At the TASK level, Tl2AgIrCl6 in P-3m1 shows a hole mass (harmonic mean over directions) of 2.288 m_e.
At the r2SCAN-L level, SnPtO4 in P2/m shows a hole mass (harmonic mean over directions) of 1.938 m_e.
At the r²SCAN level, rhombohedral RaIn2H6 in #160 (remark: doubtful) shows a hole mass (harmonic mean over directions) of 1.164 m_e.
According to LDA, monoclinic Na2CdGeSeS3 in #8 has a hole mass (harmonic mean over directions) of 0.919 m_e.
At the GGA-PBEsol level, orthorhombic Hf2TiRu3Al6 in #44 (remark: doubtful: the gap is so narrow that the bands may be inverted) shows a hole mass (harmonic mean over directions) of 0.515 m_e.
According to r²SCAN, tetragonal KGaGeS4 in #82 (remark: doubtful) has a hole mass (harmonic mean over directions) of 1.952 m_e.
At the vdW-DF3-opt2 level, orthorhombic YTaN2O in #26 shows a hole mass (harmonic mean over directions) of 0.670 m_e.
At the r²SCAN level, monoclinic Cs2Mg2CuAgSe4 in #12 (remark: doubtful) shows a hole mass (harmonic mean over directions) of 1.108 m_e.
At the r²SCAN level, rhombohedral BaPtF6 in #166 (remark: doubtful) shows a hole mass (harmonic mean over directions) of 6.457 m_e.
According to r²SCAN, tetragonal BVO4 in #141 has a hole mass (harmonic mean over directions) of 1.880 m_e.
At the GGA-PBEsol level, rhombohedral Na2Li2SrP2 in #166 shows a hole mass (harmonic mean over directions) of 0.404 m_e, a shear modulus (Hill average) of 29.49 GPa, a Young's modulus (Hill average) of 70.01 GPa, an elastic constant C11 of 87.89 GPa and an elastic constant C12 of 18.45 GPa.
According to TASK, tetragonal ordered Cs0.5K0.5CaAs in #99 has a hole mass (harmonic mean over directions) of 1.064 m_e.
At the r²SCAN level, cubic LiAg3TiSe4 in #215 shows a hole mass (harmonic mean over directions) of 0.600 m_e.
At the r²SCAN level, monoclinic Ba2BiSbO2Te3 in #8 shows a hole mass (harmonic mean over directions) of 0.296 m_e, a highest zone-centre vibration of the computed cell of 578.5 cm⁻¹ and an energy of mixing from Ba2Bi2O2Te3 and Ba2Sb2O2Te3 in the C2/m structure of -0.094 meV/atom.
According to GGA-PBEsol, Pb7S2Se2Te3 in R-3m has a hole mass (harmonic mean over directions) of 0.113 m_e, a shear modulus (Hill average) of 29.04 GPa, a Young's modulus (Hill average) of 73.25 GPa, an elastic constant C11 of 88.41 GPa and an elastic constant C12 of 26.25 GPa.
According to PBEsol+U, rhombohedral SrTiF6 in #166 (remark: doubtful) has a hole mass (harmonic mean over directions) of 2.798 m_e.